Calculated properties

We ran the study of a defect (r2SCAN+rVV10, against HSE06's band edges) on the hydrogen interstitial in ordered In0.5Al0.5Cl2 [I41/a] and found that its defect formation energy at mid-gap under the most favorable growth conditions is 1.71 eV.